Computed values

CaFe2O4-type MgAl2O4 by Boltzmann equation in r2SCAN => relative coherence contribution to the lattice thermal conductivity at 300 K (BTE, r2SCAN) 10.93 %, lattice thermal conductivity anisotropy ratio κ_max/κ_min at 300 K (BTE, r2SCAN) 2.72, κ_lat along the lowest-conductivity axis (T = 300 K, BTE, r²SCAN) 6.00 W/(m·K), mean relative phonon linewidth at 300 K (BTE, r2SCAN) 1.82 %, average lattice thermal conductivity at 300 K (r2SCAN) 9.6 W/(m·K); vs experiment: MgAl2O4 (Fd-3m): thermal conductivity = 15 W/(m K) (ceramic)
Sr2ScSbO6 (P21/c) by Boltzmann equation in r2SCAN => relative coherence contribution to the lattice thermal conductivity at 300 K (BTE, r2SCAN) 14.99 %, lattice thermal conductivity anisotropy ratio κ_max/κ_min at 300 K (BTE, r2SCAN) 1.20, r2SCAN phonon thermal conductivity κph in the direction of poorest heat conduction at 300 K 3.16 W/(m·K), mean relative phonon linewidth at 300 K (BTE, r2SCAN) 2.49 %, average κL at 300 K (BTE, r2SCAN) 3.41 W/(m·K)
ZnAlSbTe (R3m, #160) by Boltzmann equation in r2SCAN+rVV10 => relative coherence contribution to the lattice thermal conductivity at 300 K (BTE, r2SCAN) 0.32 %, lattice thermal conductivity anisotropy ratio κ_max/κ_min at 300 K (BTE, r2SCAN) 1.11, κ_lat along the lowest-conductivity axis (T = 300 K, BTE, r²SCAN) 15.23 W/(m·K), mean relative phonon linewidth at 300 K (BTE, r2SCAN) 0.66 %, mean phonon thermal conductivity κph at 300 K calculated using r2SCAN with van der Waals corrections 16.3 W/(m·K)
CaFeO4 (P2/c) by Boltzmann equation in r2SCAN => relative coherence contribution to the lattice thermal conductivity at 300 K (BTE, r2SCAN) 9.00 %, mean relative phonon linewidth at 300 K (BTE, r2SCAN) 2.59 %
sulvanite Cu3NbSe4 (P-43m) by Boltzmann equation in r2SCAN+rVV10 => relative coherence contribution to the lattice thermal conductivity at 300 K (BTE, r2SCAN) 1.33 %, lattice thermal conductivity anisotropy ratio κ_max/κ_min at 300 K (BTE, r2SCAN) 1.00, κ_lat along the lowest-conductivity axis (T = 300 K, r2SCAN+rVV10) 6.07 W/(m·K), mean relative phonon linewidth at 300 K (BTE, r2SCAN) 1.47 %, average κL at 300 K (BTE, r2SCAN) 6.07 W/(m·K)
Gd2S3-type Sc2O3 (Pnma) by Boltzmann equation in r2SCAN => relative coherence contribution to the lattice thermal conductivity at 300 K (BTE, r2SCAN) 21.00 %, maximum-to-minimum directional phonon thermal conductivity ratio at 300 K from the r²SCAN functional 2.71, r2SCAN phonon thermal conductivity κph in the direction of poorest heat conduction at 300 K 2.36 W/(m·K), mean relative phonon linewidth at 300 K (r2SCAN) 3.5 %, average κL at 300 K (BTE, r2SCAN) 4.14 W/(m·K); vs experiment: Sc2O3 (Ia-3): thermal conductivity = 16.5 W/(m K) (single crystal)
CaFeTeO6 (C2, #5) by Boltzmann equation in r2SCAN => relative coherence contribution to the lattice thermal conductivity at 300 K (BTE, r2SCAN) 2.96 %, mean relative phonon linewidth at 300 K (BTE, r2SCAN) 1.50 %
zinc-blende BeS (F-43m) by Boltzmann equation in r2SCAN => relative coherence contribution to the lattice thermal conductivity at 300 K (BTE, r2SCAN) 0.50 %, lattice thermal conductivity anisotropy ratio κ_max/κ_min at 300 K (BTE, r2SCAN) 1.00, κ_lat along the lowest-conductivity axis (T = 300 K, BTE, r²SCAN) 150.06 W/(m·K), mean relative phonon linewidth at 300 K (BTE, r2SCAN) 0.31 %, average κL at 300 K (BTE, r2SCAN) 150.06 W/(m·K), r2SCAN orientationally averaged lattice thermal conductivity κ_lat for 20 nm grains at 300 K 21.4 W/(m·K)